Computed values

DD-RSH-CAM run on monoclinic GaAl7N8 in No. 8, Ir_Ga, an ordered alloy finished: shortest Ir–N separation, defect charge +2 = 1.90 angstrom, displacement of Ir from the lattice site in charge state +2 = 0.14 angstrom, shortest Ir–N separation, defect charge +1 = 1.98 angstrom, displacement of Ir from the lattice site in charge state +1 = 0.17 angstrom, shortest Ir–N separation, defect charge 0 = 2.04 angstrom, displacement of Ir from the lattice site in charge state 0 = 0.10 angstrom